formula & symmetry & theory & remark & spin magnetic moment μ_S on the rhodium atom [μB] \\
\hline
B2 RhY & - & rVV10 & - & 0.00 \\
Rh2Si & Pnma & AM05 & - & 0.00 \\
B2 RhHo & - & revPBE & 4f moments left out & 0.00 \\
pyrite-type rhodium diselenide & Pa-3, No. 205 & r2SCAN-L & - & 0.00 \\